LiNi₃Ga₄ (R3̄m, #166) was studied in r2SCAN, where its net moment equals 0.0 μB/atom.
Within HSE06+D3, Al₂GeS (I4̄2d, #122) is found to have a net moment of 0.0 μB/atom.
Ge₂SiSe₆ (Ibam, #72) was studied in r2SCAN+rVV10, where its net moment equals 0.0 μB/atom.
Within r2SCAN, Ca₂CuGe₂ (C2/m, #12) is found to have a net moment of 0.0 μB/atom.
Within r2SCAN, TaMo₂O₆ (P4₂/mnm, #136) is found to have a net moment of 0.0 μB/atom.
SbTe2 (P-3m1) was studied in r2SCAN+D4, where its net moment equals 0.0 μB/atom.
Within r2SCAN+rVV10, LiTlMgSe₃ (Cm, #8) is found to have a net moment of 0.0 μB/atom.
Within r2SCAN, BaPt₃Al₅ (Cmcm, #63) is found to have a net moment of 0.0 μB/atom.
Within r2SCAN, Ho₂Ni₂Pb (Cmmm, #65) (remark: 4f moments left out) is found to have a net moment of 0.0 μB/atom.
Within r2SCAN, CoSO4 (Cmcm) is found to have a net moment of 0.0 μB/atom.
LiHf₂₇Zr₂₆N₅₄ (P1̄, #2) was studied in r2SCAN, where its net moment equals 0.0 μB/atom.
Within r2SCAN, Sm₂RhAl₄Ge₂ (I4/mmm, #139) (remark: 4f moments left out) is found to have a net moment of 0.0 μB/atom.
K₁₆Na₁₆TiO₃(TeO₃)₁₅ (P3, #143) was studied in r2SCAN, where its net moment equals 0.0 μB/atom.
Within r2SCAN, Ta₈Os (R3̄, #148) is found to have a net moment of 0.0 μB/atom.
Zr₇TcO₁₆ (P1, #1) was studied in r2SCAN, where its net moment equals 0.0 μB/atom.
NdCoGa (Pnma, #62) was studied in r2SCAN (remark: 4f moments left out), where its net moment equals 0.0 μB/atom.